## silicon-rich a-SiN:H ([H] = 13 at.%, cell composition Si52N56H16), reaction Si-H + HBr → Si-Br + H2 of one molecule with one Si-H bond, at one 1.48 Å bond picked as typical, with the attacked Si bonded to 1 H, 2 N and 1 Si, and the leaving H to 1 Si
rev-vdW-DF2 on r²SCAN+rVV10 geometries results
remark: barely checked against measurements; the glass is a bond-switching model; other bonds change too; probably about 0.2 eV too low, to judge by coupled cluster on molecules; the highest of 3 saddles; the molecule is no longer intact at the start; a higher saddle may lie on the way
activation barrier ΔE‡ referenced to the molecule's most stable precursor state at the bond: 1.86 eV

## bare GaN(10-10), reaction AlMe3 → AlMe2* + Me* (dissociative adsorption), 0.99 nm² cell
r²SCAN+rVV10 results
remark: this method missed its lab check on barriers; a lower path may exist; no saddle was found; the barrier from the intact adsorbed state is unknown
barrier height relative to the starting point of the path: 0.00 eV

## Si(111), with one H on each top Si atom, etch step (*Si)3SiH + OH(g) → (*Si)3Si• + H2O(g) (OH• taking H), 1.15 nm² cell
r²SCAN+rVV10 results
remark: this method missed its lab check on barriers; a lower path may exist; no saddle was found; semilocal DFT tends to lower or remove radicals' barriers
activation barrier with respect to the path's initial configuration: 0.00 eV
overall reaction barrier, taken as the greatest climb from any state to a later one on the energy profile including desorption: 0.14 eV

## zinc-blende-structure ZnS(110), clean, etch step *Zn + *SH + HBr(g) → *Zn-Br + H2S(g) (HBr turning SH into H2S; once the site has reacted with 1 HBr), 1.22 nm² cell
HSE06-D3(BJ)//r²SCAN+rVV10 results
remark: not checked against measurements; a higher saddle may lie on the way; a lower path may exist; the barrier may be largely the molecule's release from another site; the saddle may be that of another motion
activation barrier relative to the adsorbed state: 0.94 eV
apparent activation barrier relative to the separated reactants: 0.26 eV
backward barrier from the adsorbed product state: 1.57 eV
effective barrier including desorption, defined as the largest rise from any state to a later state: 1.07 eV

## Ge(001)-(2×1)-H surface, reaction SiH3CH3(g) + H* → SiH2CH3* + H2(g) (exchange with a surface group; the two bonds swap partners) at a surface Sn atom next to Ge, 2.56 nm² cell
HSE06-D3(BJ)//r²SCAN+rVV10 results
remark: not checked against measurements; a lower path may exist
activation barrier relative to the adsorbed state: 2.12 eV
relative energy of the transition state (zero = separated reactants): 1.76 eV
backward barrier from the adsorbed products: 2.30 eV
energetic span of the reaction path, desorption included (largest rise from any state to a later one): 2.12 eV

## Ru(10-10) bearing 1.1 terrace Cl per nm², etch step *RuCl3 + *Cl → RuCl4(g) (the Ru is an adatom, and takes Cl from the terrace), 0.92 nm² cell
rev-vdW-DF2//r²SCAN+rVV10 results
remark: not checked against measurements; its electronic state is in doubt; r2SCAN+rVV10's magnetism here may be an artefact
E_act: 0.61 eV
backward barrier from the adsorbed product state: 0.05 eV

## (001)-(2×1) surface of Si with a Ge surface layer one atom thick, clean away from the reaction site, reaction SiHCl2* → SiCl2* + H* (decomposition of an adsorbed fragment; the group's H moves to a surface Ge atom that is two bonds from its site) at the two atoms of one dimer (Ge-SiHCl2 and Ge-H), 2.36 nm² cell
rev-vdW-DF2//r²SCAN+rVV10 results
remark: r2SCAN+rVV10 missed its lab check on barriers; a bare dimer is flat rather than buckled in some state; a lower path may exist; a spin crossing wasn't calculated; its electronic state is in doubt; the reference surface relaxed to a lower form
E_act: 1.36 eV
reverse barrier height Eb,rev: 0.42 eV

## α-cristobalite SiO2(101) with 4.9 NH2 per nm², reaction N-H* + SiH(NMe2)3 → N-SiH(NMe2)2* + HNMe2 (first ligand exchange), 1.63 nm² cell
r²SCAN+rVV10 results
remark: this method missed its lab check on barriers; the surface is metastable, as it has a lower form
energy barrier relative to the adsorbed reactants: 1.51 eV
transition state energy ETS referenced to the non-interacting reactants: 0.65 eV
backward activation energy from the adsorbed product complex: 1.52 eV
overall barrier for reaction and desorption, taken as the largest uphill energy difference from any earlier to any later state: 1.51 eV

## monolayer MoSe2, etch step ClF3(g) → ClF2 (near the surface, with no covalent bond to it) + F (on 1 Se), where the ClF2 is held as an anion (ClF3 breaking its Cl-F bond), 1.51 nm² cell
RPBE//r²SCAN+rVV10 results
remark: not checked against measurements
activation barrier relative to the adsorbed reactants: 0.04 eV
transition state energy ETS referenced to the free reactants: 0.03 eV
back-reaction barrier: 0.41 eV

## β-Si3N4(0001) with surface Si-H and NH densities of 6.0 and 6.0 nm⁻², etch step (*N)2(*NH)SiH + HF(g) + HF(g) → (*N)(*NH)SiHF + *NH + HF(g) (HF breaking the Si-N back bond (to *N), with a second HF as the proton's relay), 1.50 nm² cell
HSE06-D3(BJ)//r²SCAN+rVV10 with a CCSD(T) cluster correction results
remark: r2SCAN+rVV10 missed its lab check on barriers
activation barrier relative to the adsorbed reactants: 0.90 eV
transition state energy ETS referenced to the free reactants: 0.08 eV
backward barrier from the surface-bound products: 0.34 eV

## GaF3 in amorphous form, ligand transfer F* + TiCl4 → Cl* + TiFCl3, which hands Cl to a top Ga atom (originally bonded to 5 F), 1.39 nm² cell
RPBE//r²SCAN+rVV10 results
remark: r2SCAN+rVV10 missed its lab check on barriers; a higher saddle may lie on the way; a ligand has nearly transferred in the adsorbed state; a lower path may exist; one site of one small amorphous model; the barrier may be largely the molecule's release from another site; the saddle may be that of another motion
activation barrier relative to the adsorbed state: -0.06 eV

## otherwise clean (10-10)-oriented AlN surface, reaction GaCl3(g) + NH2* → NH(GaCl2)* + HCl(g) (exchange with a surface group; the two bonds swap partners) at a surface Al atom, a neighbouring N bears H, 1.23 nm² cell
rev-vdW-DF2//r²SCAN+rVV10 results
remark: not checked against measurements; the products lie above the transition state; the reference surface relaxed to a lower form; the saddle covers only part of the step; the surface rearranged as it relaxed
activation barrier relative to the adsorbed state: 2.21 eV
relative energy of the transition state (zero = separated reactants): -1.26 eV
energetic span of the reaction path, desorption included (largest rise from any state to a later one): 2.80 eV

## diamond(100)-(2×1), with one H on each dimer atom, etch step H2O2(g) → H2O (near the surface, with no covalent bond to it) + O (on a further C and a further H), with the surface's C-H parted (the first reaction of H2O2 near the C-C dimer bond of (*C)2(*CH)CH), 1.01 nm² cell
HSE06-D3(BJ)//r²SCAN+rVV10 results
remark: r2SCAN+rVV10 missed its lab check on barriers; another bond may react more easily
activation barrier relative to the adsorbed state: 1.65 eV
apparent activation barrier relative to the separated reactants: 1.49 eV
transition-state energy relative to the final state, ETS − EFS: 4.62 eV
effective barrier, defined as the largest rise from any state to a later state: 1.65 eV

## amorphous Y2O3 network, reaction Y-O + NH3 → Y-NH2 + H-O of one molecule with one Y-O bond, at one 2.21 Å bond picked as typical, with the attacked Y bonded to 6 O, and the leaving O to 4 Y at angles of 94°, 106° and 132° to the bond
r²SCAN on r²SCAN+rVV10 geometries results
remark: barely checked against measurements; a learned potential made the glass; other bonds change too; probably about 0.2 eV too low, to judge by coupled cluster on molecules; the search is unsure in glasses with a metal; the highest of 2 saddles; includes the molecule's move from another atom, where it may react more easily; the attacked bond doesn't fully break
activation barrier ΔE‡ referenced to the molecule's most stable precursor state at the bond: 1.07 eV

## otherwise adsorbate-free Ge(001)-(2×1), reaction I* + H* → HI(g) (recombinative desorption) at neighbouring atoms of two dimers in one row (Ge-I and Ge-H), 2.56 nm² cell
r²SCAN+rVV10 results
remark: this method missed its lab check on barriers; no saddle was found
E_act: 2.11 eV

## a-Si:H supercell of composition H12Si108 (hydrogen atomic fraction 10%), reaction Si-H + H2S → Si-SH + H2 of one molecule with one Si-H bond, at one 1.5 Å bond picked as typical, with the attacked Si bonded to 1 H and 3 Si, and the leaving H to 1 Si
r²SCAN+rVV10 results
remark: barely checked against measurements; a learned potential made the glass; other bonds change too; probably about 0.2 eV too low, to judge by coupled cluster on molecules; includes the molecule's move from another atom, where it may react more easily
activation barrier ΔE‡ referenced to the molecule's most stable precursor state at the bond: 2.23 eV

## clean monoclinic HfO2 (-111) surface, reaction GaMe3 → GaMe2* + Me* (dissociative adsorption), 1.31 nm² cell
HSE06-D3(BJ)//r²SCAN+rVV10 results
remark: r2SCAN+rVV10 missed its lab check on barriers; the saddle may be that of another motion
energy barrier relative to the adsorbed reactants: 0.37 eV
transition state energy ETS referenced to the non-interacting reactants: -1.30 eV
energy barrier in the reverse direction: 0.09 eV

## amorphous Hf2Si2O5N2, reaction Si-O + NH3 → Si-NH2 + H-O of one molecule with one Si-O bond, at one 1.61 Å bond picked for a low transition state, with the attacked Si bonded to 3 O and 1 N, and the leaving O to 1 Si and 1 Hf at an angle of 166° to the bond
r²SCAN on r²SCAN+rVV10 geometries results
remark: barely checked against measurements; a learned potential made the glass; other bonds change too; probably about 0.2 eV too low, to judge by coupled cluster on molecules; the search is unsure in glasses with a metal; the highest of 2 saddles; includes the molecule's move from another atom, where it may react more easily; the attacked bond doesn't fully break; a higher saddle may lie on the way
activation barrier ΔE‡ referenced to the molecule's most stable precursor state at the bond: 1.25 eV

## bare wurtzite ZnO(10-10), reaction AlCl3 → AlCl2* + Cl* (dissociative adsorption), 1.34 nm² cell
HSE06-D3(BJ)//r²SCAN+rVV10 results
remark: r2SCAN+rVV10 missed its lab check on barriers
energy barrier relative to the adsorbed reactants: 0.27 eV
transition state energy ETS referenced to the non-interacting reactants: -3.60 eV
energy barrier in the reverse direction: 0.21 eV

## otherwise clean (110)-oriented InSb surface, reaction CH3* + H* → CH4(g) (recombinative desorption) at two bonded surface atoms (In-CH3 and Sb-H), 1.80 nm² cell
RPBE//r²SCAN+rVV10 results
remark: r2SCAN+rVV10 missed its lab check on barriers
E_act: 1.27 eV
backward barrier from the adsorbed products: 2.26 eV

## amorphous SrTiO3, reaction Sr-O + H2 → Sr-H + H-O of one molecule with one Sr-O bond, at one 2.36 Å bond picked as typical, with the attacked Sr bonded to 8 O, and the leaving O to 1 Ti and 3 Sr at angles of 102°, 110° and 118° to the bond
rev-vdW-DF2 on r²SCAN+rVV10 geometries results
remark: barely checked against measurements; a learned potential made the glass; other bonds change too; probably about 0.2 eV too low, to judge by coupled cluster on molecules; the search is unsure in glasses with a metal; reducing the cations instead may be far more favourable; includes the molecule's move from another atom, where it may react more easily; the attacked bond doesn't fully break
activation barrier ΔE‡ referenced to the molecule's most stable precursor state at the bond: 1.66 eV

## hydroxylated hexagonal La2O3(0001), with 10.0 OH per nm², reaction O-H* + Ti(NMe2)4 → O-Ti(NMe2)3* + HNMe2 (first ligand exchange), 1.20 nm² cell
RPBE//r²SCAN+rVV10 results
remark: r2SCAN+rVV10 missed its lab check on barriers
activation barrier relative to the adsorbed state: 0.55 eV
relative energy of the transition state (zero = separated reactants): 1.62 eV
backward barrier from the adsorbed products: 0.64 eV
energetic span of the reaction path, desorption included (largest rise from any state to a later one): 1.62 eV

## hydroxylated β-Ga2O3(010), with 5.8 terminal OH and 5.8 bridging OH per nm², reaction O-H* + O-Ga(NMe2)2* → (O)2Ga(NMe2)* + HNMe2 (later ligand exchange; following O-H* + Ga(NMe2)3 → O-Ga(NMe2)2* + HNMe2; the grafted Ga is bonded to one O and one OH of the surface), 1.37 nm² cell
RPBE//r²SCAN+rVV10 results
remark: r2SCAN+rVV10 missed its lab check on barriers; other bonds change too
reaction barrier starting from an intermediate, E_act: 0.21 eV
reverse reaction barrier measured from an intermediate: 0.23 eV
energetic span of the reaction path, desorption included (largest rise from any state to a later one): 0.21 eV

## otherwise clean AlAs(001)-c(4×4)β, reaction C2H5* → H* + C2H4(g) (β-hydride elimination; the group's β H atom goes to the As atom that bore the alkyl) at the two atoms of one dimer (As-C2H5 and bare As), the dimer is the middle one of its block, 1.28 nm² cell
rev-vdW-DF2//r²SCAN+rVV10 results
remark: not checked against measurements; other bonds change too; the surface rearranged as it relaxed
reaction barrier, largest energy increase from a minimum to a saddle: 1.74 eV
backward barrier from the adsorbed products: 0.50 eV